Computed values

| Crystal | Case | Functional | Remark | Initial-state contribution to the In 1s binding energy shift from the average over In atoms in the defect-free film [eV] | Initial-state In 1s core-level shift (CLS) from the same atom's binding energy in the pristine structure [eV] |
|---|---|---|---|---|---|
| amorphous InGaZnO4 | In atom (bonded to 5 O; to 6 O without the defect; 2.37 Å from the defect) at an O vacancy holding one H (charge +1; as H on metal; the missing O was bonded to 2 In, 1 Ga and 1 Zn; nearest metals Ga at 2.0 Å, In at 2.3 Å, Zn at 2.3 Å, In at 2.4 Å and Zn at 3.3 Å) | r2SCAN | not checked against measurements; a learned potential made the glass; without the cell's charged background, about 0.2 eV higher per unit of positive charge; with the core hole its sign may differ | 0.83 | 0.45 |